Computed values

Formula & Symmetry & Theory & Remark & ΔE$_{mix}$ vs. Cm InGaAl$_{4}$Sb$_{6}$ and Cm InGaAl$_{4}$As$_{6}$ [meV/atom] \\
\hline
Al$_{4}$GaInSbAs$_{5}$ & Cm, monoclinic & HSE & - & 29.13 \\
Al$_{4}$GaInSb$_{2}$As$_{4}$ & Cm, monoclinic & r2SCAN+D3(BJ) & doubtful: it includes the strain energy of another functional's geometry & 25.98 \\
Al$_{4}$GaInSb$_{4}$As$_{2}$ & Cm, monoclinic & GAM & - & 25.50 \\